1. Li₂FeGaO₄ (space group P2/m): r2SCAN+U largest magnetic moment from the spin density integrated over an atomic sphere 4.00 Bohr magnetons
2. Hf4Co2Bi5 (space group P2/m): r2SCAN+rVV10 largest magnetic moment from the spin density integrated over an atomic sphere 0.64 Bohr magnetons
3. TiRu3O8 (space group Immm): DFT (r2SCAN) largest magnetic moment from the spin density integrated over an atomic sphere 1.03 Bohr magnetons
4. RbKCuF4 (space group Cmcm): r2SCAN+U largest magnetic moment from the spin density integrated over an atomic sphere 0.80 Bohr magnetons
5. Zr₄FeRu₃ (space group P4/mmm): DFT (r2SCAN) largest magnetic moment from the spin density integrated over an atomic sphere 1.49 Bohr magnetons
6. Na₂ZnU₂(C₂O₄)₆·4H₂O (space group P1̄): r2SCAN+U largest magnetic moment from the spin density integrated over an atomic sphere 1.75 Bohr magnetons
7. FeIr (space group Cm): DFT (r2SCAN) largest magnetic moment from the spin density integrated over an atomic sphere 3.10 Bohr magnetons
8. AgPdIrF6 (space group P42nm): DFT (r2SCAN) largest magnetic moment from the spin density integrated over an atomic sphere 1.29 Bohr magnetons, energy by which the best altermagnetic configuration is favored over the best non-altermagnetic one -12 meV per magnetic atom
9. Na₂Pb₃NpS₆ (space group C2/m): r2SCAN+rVV10 largest magnetic moment from the spin density integrated over an atomic sphere 2.96 Bohr magnetons
10. KGd₂AgSe₄ (space group Cmcm): r2SCAN+rVV10 largest magnetic moment from the spin density integrated over an atomic sphere 6.99 Bohr magnetons, energy by which the best altermagnetic configuration is favored over the best non-altermagnetic one -3.3 meV per magnetic atom
11. Sc3VO (space group P4/mmm): DFT (r2SCAN) largest magnetic moment from the spin density integrated over an atomic sphere 2.99 Bohr magnetons
12. La₃SbAs (space group Pnma): r2SCAN+rVV10 largest magnetic moment from the spin density integrated over an atomic sphere 0.15 Bohr magnetons
13. Ni₂SnS₃ (space group P3̄m1): DFT (r2SCAN) largest magnetic moment from the spin density integrated over an atomic sphere 1.26 Bohr magnetons
14. URhIn (space group P-62m): DFT (r2SCAN) largest magnetic moment from the spin density integrated over an atomic sphere 2.27 Bohr magnetons
15. FeRu₆Al₅ (space group Cmmm): DFT (r2SCAN) largest magnetic moment from the spin density integrated over an atomic sphere 2.88 Bohr magnetons
16. SrV₃O₇ (space group Pnma): r2SCAN+U largest magnetic moment from the spin density integrated over an atomic sphere 0.71 Bohr magnetons, mean spin-splitting energy over the uppermost 1 eV of the occupied bands 0.000 eV, avg. spin splitting (CBM to CBM + 1 eV) 0.002 eV, energy by which the best altermagnetic configuration is favored over the best non-altermagnetic one 0.0 meV per magnetic atom